Simulation summary

ωB97X-D3(BJ) gives gaseous TeOBr2⁺ (doublet, cation of: dibromooxotellurium) a Te Hirshfeld charge of 0.79 e, an O Hirshfeld charge of -0.07 e, a net charge on each Br atom from Hirshfeld population analysis of 0.14 e, an unpaired spin population on tellurium from Hirshfeld analysis of 0.03, an unpaired spin population on oxygen from Hirshfeld analysis of 0.89 and a Hirshfeld spin population on each Br atom of 0.04.